DFT results

Formula & Space group & System & Functional & Remark & Result \\
\hline
Ag2Al2Se3S & C2 & - & HSE06 & - & formation enthalpy -0.80 eV per atom \\
Mo2STe3 & C2/m & sheet, 1 layer & r2SCAN+rVV10 & - & average distance from each atom to its closest neighbor 2.562 Å; separation of the outermost nuclei along the surface normal 3.732 Å; unit-cell parameter a 3.442 Å; unit-cell edge length b 5.947 Å \\
B4PAs2Sb & Cm & - & r2SCAN & - & theoretical largest spacing between adjacent energy levels near the Fermi level 0.934 eV; theoretical electronic gap between occupied and empty levels 0.934 eV \\
Ni2Cu3Al2In3 & Cm & - & r2SCAN & - & average distance from Al to its 10 nearest neighbors 2.720 Å; average distance from In to its 10 nearest neighbors 2.778 Å \\
Al8N4P2SbAs & Pm & - & r2SCAN & - & average distance from As to its 4 nearest neighbors 2.468 Å; average distance from Sb to its 4 nearest neighbors 2.732 Å \\
CuAu-ordered CuInS2 & P-4m2 & Mn substituting for Cu, 1 in 8 & r2SCAN & doubtful: the moment doesn't fit the electron count, so bands are partly filled on this k-mesh & net spin magnetisation per cell 4.963 μB; maximum local spin moment 4.305 μB \\
Au$_4$Ag$_3$In$_2$ & - & (001)-oriented film, about 8 Å thick (on the ordered crystal's own axes), with Cu for the outermost Ag & PBEsol & - & average distance from each atom to its closest neighbor 2.558 Å; separation of the outermost nuclei along the surface normal 6.066 Å; substituent–host nearest-neighbor distance in the film 2.510 Å \\
LaY$_3$Si$_4$ & Amm2 & - & PBEsol & - & polycrystalline longitudinal elastic wave velocity v$_l$ 5.844 km/s; polycrystalline transverse sound velocity 3.527 km/s; Debye temperature from elastic constants 414.4 K \\
RbFe$_2$Te$_3$ & C222$_1$ & substitutional manganese on the iron site, 1 in 8 & HSE06 & - & net spin magnetisation per cell 1 μB; maximum local spin moment 4.364 μB \\
LaYZn2In2 & P-3m1 & - & r2SCAN & - & D(E) averaged from about 0.2 eV below to about 0.2 eV above E$_F$ 0.521 states/eV per atom \\
Ni$_8$Sb(100) surface & I4/mmm & 11.3 Å film & r2SCAN & - & D(E) averaged from about 0.2 eV below to about 0.2 eV above E$_F$ 1.147 states/eV per atom; electron spin polarization in an energy window around E$_F$ -61.84 %; maximum local spin moment 0.852 μB \\
HfSn$_2$GeO$_8$ & Immm & neutral oxygen vacancy (next to 1 Ge, 1 Hf and 1 Sn), 24-atom cell & DSH & - & theoretical largest spacing between adjacent energy levels near the Fermi level 3.673 eV; theoretical electronic gap between occupied and empty levels 3.673 eV \\